First-principles data

r2SCAN meta-GGA gives AlLuF6 in Pn-3 a volume of 14.6 Å³ per atom.

r2SCAN meta-GGA gives KTa2Se4 in Imm2 a volume of 25.6 Å³ per atom.

HSE06+D3 gives GaAgBr4 in P-42c a volume of 31.7 Å³ per atom.

r2SCAN meta-GGA predicts that Zn2SrP2 in Pnma has a volume of 20.0 Å³ per atom.